NiCu$_{3}$ [P4/mmm], neutral Ni vacancy, 32-atom cell, Ni-rich growth conditions by DFT (PBEsol) => defect formation energy 1.41 eV
GaAl$_{5}$As$_{3}$Sb$_{3}$ [Pm], neutral Sb-on-Ga antisite defect, supercell size: 48 atoms, reference: pure elements by DFT (PBEsol) => defect formation energy 1.76 eV
beta-NaFeO2-type MgSiN$_{2}$, Mo on the Mg site, substitution level 1/8 by DFT (r2SCAN) => theoretical widest DOS gap near the Fermi level E$_{F}$ 1.977 eV, theoretical E$_{LUMO}$ − E$_{HOMO}$ 0.903 eV [observed: undoped MgSiN2 (Pna21): band gap = 5.6 eV (X-ray emission and absorption)]
La$_{2}$ScZrAs$_{4}$ [P2/m], neutral Zr vacancy, 32 atoms per supercell by HSEsol => average DOS within approximately ±0.4 eV of the Fermi level 0.165 states/eV per atom
1T-TiS$_{2}$, freestanding sheet, 3 monolayers by rev-vdW-DF2 => cleavage energy 0.40 J/m^2
RuO$_{2}$ [C2/m], (100) facet, 20.7 Å thin film by DFT (r2SCAN) => surface energy σ 1.27 J/m^2
K$_{2}$HgTe$_{2}$ [C2/m], (001) facet, 8.4 Å thin film by PBEsol+D3 (remark: doubtful: it includes the strain energy of another functional's geometry) => surface energy σ 0.16 J/m^2
SrMg$_{2}$H$_{6}$ [P-31m] by LAK => conduction-band effective mass 0.52 mₑ
Sc$_{6}$P$_{3}$As$_{2}$Sb [C2/m] by r2SCAN+SOC => average DOS within approximately ±0.4 eV of the Fermi level 0.141 states/eV per atom
Rb4OBr2 [I4/mmm], (100) surface, 8.1 Å film by DFT (r2SCAN) => surface energy σ 0.18 J/m^2
ordered Hf$_{0.5}$Ti$_{0.5}$Ge$_{2}$ [C2/m], (110) facet, 11.8 Å thin film by DFT (PBEsol) => mean NN distance 2.683 Å, extent of the slab's atomic coordinates along the surface normal 10.56 Å, shortest interatomic distance 2.528 Å
Au$_{13}$Cu$_{3}$ [Amm2] by DFT (r2SCAN) => average DOS within approximately ±0.4 eV of the Fermi level 0.279 states/eV per atom
YRu$_{2}$GeSi [I4mm] by DFT (PBEsol) => compression modulus 156 GPa
Zr2Ni4InGa [P-3m1] by MACE-MPA-0 (machine-learned potential) => minimum optical phonon frequency ω$_{min}$ at the Γ point (imaginary modes negative) 95.40 cm-1
HfTi$_{2}$Al$_{4}$ [I4/mmm], (101) facet, 16.6 Å thin film by hybrid DFT (HSE06) => theoretical electronic band gap 0.00 eV
half-Heusler ScPtSn by DFT (r2SCAN) => average DOS within approximately ±0.2 eV of the Fermi level 0.833 states/eV per atom, average electron speed at the Fermi level 3.859 10⁵ m/s
BaAg$_{2}$SiSTe$_{3}$ [P1], Bi on the Te site (site 3 of 3), with 16.7% bismuth by hybrid DFT (HSE06) (remark: doubtful: a hybrid seldom loses a moment, so this one has probably kept a false state from its start) => theoretical widest DOS gap near the Fermi level E$_{F}$ 0.548 eV, theoretical E$_{LUMO}$ − E$_{HOMO}$ 0.000 eV, net spin magnetization integrated over the cell 0.000 μB, highest spin moment of any atom 0.000 μB
LaY$_{2}$AlC [P2/m] by DFT (r2SCAN) => average DOS within approximately ±0.4 eV of the Fermi level 0.464 states/eV per atom
MnNi6Zn [P4/mmm] by DFT (r2SCAN) => average DOS within approximately ±0.4 eV of the Fermi level 0.701 states/eV per atom, spin polarisation near the Fermi level -42.73 %, highest spin moment of any atom 3.562 μB
ordered Cd$_{0.5}$Hg$_{0.5}$O [R-3m], (11-20) facet, 3.5 Å thin film by DFT (r2SCAN) => ionisation energy 5.99 eV
Zr$_{8}$Au [I4/mmm], (100) facet, 9.6 Å thin film by HISS => average DOS within approximately ±0.2 eV of the Fermi level 0.815 states/eV per atom
CdHg$_{2}$Te$_{3}$ [P3m1], Ga on the Hg site (site 3 of 4), substitution level 1/12 by SOGGA => theoretical E$_{LUMO}$ − E$_{HOMO}$ 0.000 eV
Mg$_{2}$MnGaN$_{4}$ [Pmn2$_{1}$] by DFT (PBEsol) (remark: doubtful: the gap is so narrow that the bands may be crossed or inverted) => theoretical electronic band gap 0.02 eV
Y$_{2}$NBi [P4/nmm], (100) facet, 9.0 Å thin film by DFT (PBEsol) => theoretical smallest direct gap 0.247 eV